| Formula | System | Functional | Harmonic vibrational frequency [1/cm] |
|---|---|---|---|
| otherwise hydrogen-saturated 2×1 silicon (001) surface | band of the Si-H stretch of SiH2 bonded to two Si (the higher in wavenumber of 2 such; one mode per cell) at the reacting site before the step Cl* + H* → HCl(g) (with one atom from each of two neighbouring top atoms that aren't dimerised (SiH-Cl and SiH-H); each site atom also has an outer H), computational cell 2.4 nm² in area | rev-vdW-DF2 | 2161 |